{"compound": "ferroelectric orthorhombic hafnium(IV) oxide", "system": "Hf-site W, charge -2, spin 1, about C1 symmetry, nucleus: Hf with 7 O at 2.04 to 2.30 Å and 1 W at 2.88 Å, 2.88 Å from the atom with the most spin", "method": "PBEsol on HSE06 geometries", "remark": "this charge is never the stable one; the electron may be partly the host's own", "net spin on the atom (in its Voronoi cell) [electrons]": -0.016}
{"compound": "HfZrO4", "space_group": "Pc", "system": "F on O's site next to La on Zr's site, polar orthorhombic phase, Hf and Zr in alternate (001) planes, charge -1, spin 1/2, on the O site with 1 Hf and 2 Zr at a mean 2.11 Å, about C1 symmetry, nucleus: F with 1 Zr at 2.17 Å, 1 Hf at 2.18 Å and 1 La at 2.45 Å, part of the defect, 2.17 Å from the atom with the most spin", "method": "r2SCAN on HSE06 geometries", "remark": "this charge is never the stable one", "net spin on the atom (in its Voronoi cell) [electrons]": 0.020}
{"compound": "zincblende carborundum", "system": "Si-site Cr, 3C polytype, charge +1, spin 1/2, about D2d symmetry, nucleus: Si with 4 C at 1.88 to 1.92 Å, 3.09 Å from the atom with the most spin, mean of 4 alike", "method": "PBEsol on HSE06 geometries", "net spin on the atom (in its Voronoi cell) [electrons]": -0.001}
{"compound": "diamond cubic elemental silicon", "system": "Te–Sb defect pair (Te(Si)–Sb(Si)), charge 0, spin 1/2, about C3v symmetry, nucleus: Si with 4 Si at 2.34 to 2.36 Å, 5.75 Å from the atom with the most spin, mean of 3 alike", "method": "r2SCAN on HSE06 geometries", "remark": "the cell is far too small for this state", "net spin on the atom (in its Voronoi cell) [electrons]": 0.005}